DFT results

1. InGaZnO4 in the amorphous phase, Zn atom (bonded to 4 O; 3.88 Å from the defect) at an O vacancy (charge +2; the missing O was bonded to 1 In, 1 Ga and 1 Zn; nearest metals Zn at 2.3 Å, In at 2.6 Å, Ga at 2.7 Å, Zn at 3.2 Å and In at 3.4 Å): LAK on r2SCAN geometries (remark: such values missed their lab check; a learned potential made the glass; the sign means little, as η is near 1) ⁶⁷Zn NMR quadrupolar coupling parameter C_Q -21.9 MHz